First-principles data

* copper (Cu) in #225, Sn solute atom at the (111) surface, fcc-site adsorption of atomic Sn on the terrace, line density 1 per 7.6 Å of step, non-reconstructed (332) vicinal face with close-packed B steps (triangular risers), 11.7 Å terrace width: DFT-PBEsol (remark: not checked against measurements; on a coarse k-mesh) energy above the most favorable adatom position on the terrace 0.02 eV
* elemental ruthenium (Ru) in #194, Cu solute atom at the (0001) surface, close-packed B step with a triangular microfacet, on unreconstructed stepped (01-19) with terraces averaging 10.5 Å wide between alternating A- and B-type steps, one Cu atom every 8.1 Å along the step direction, adsorbed in a terrace fcc hollow: DFT-PBEsol (remark: not checked against measurements; on a coarse k-mesh) energy above the most favorable adatom position on the terrace 0.02 eV